[DFT-r2SCAN] cubic Si (Fd-3m), Lomer edge dislocation with an La interstitial, Burgers vector 1/2⟨110⟩, line along ⟨110⟩, glide plane (001), core structure: 5/7 ring, one defect per 15.4 Å of line (remark: the crystal between the cell's cores is strongly sheared): distance from La to its nearest atom (at the core, charge +1) = 2.8 Å, Löwdin charge of La (at the core, charge +1) = 0.34 e, distance of its best site from the core's centre (charge +1) = 0.6 Å, excess Voronoi volume of its best site in the clean core (charge +1) = 8.1 %
[DFT-r2SCAN] extra lanthanum atom in amorphous hydrogenated silicon carbide (a-SiC:H) with H content of 42%, charge +1, mean over cells' lowest sites (remark: this method missed its lab check; the glass is a bond-switching model): distance from La to its nearest atom = 2.17 Å
[DFT-r2SCAN] extra La atom in amorphous SiOₓ with x = 1.5, charge +1, mean over cells' lowest sites (remark: this method missed its lab check; the glass is a bond-switching model): distance from La to its nearest atom = 2.10 Å
[DFT-r2SCAN] an extra La atom in amorphous Si2N2O, charge +1, mean over cells' lowest sites (remark: this method missed its lab check; a learned potential made the glass; the guest binds to a flaw of the glass in some cells): distance from La to its nearest atom = 2.18 Å
[DFT-r2SCAN] lanthanum interstitial in amorphous hydrogenated silicon, 10 at.% hydrogen, charge +2, mean over cells' lowest sites (remark: this method missed its lab check; a learned potential made the glass; charge or spin leaves the guest in some cells): distance from La to its nearest atom = 2.76 Å
[DFT-r2SCAN] excess La atom in non-crystalline LaAlO3, charge +3, mean over cells' lowest sites (remark: this method missed its lab check; a learned potential made the glass): distance from La to its nearest atom = 2.37 Å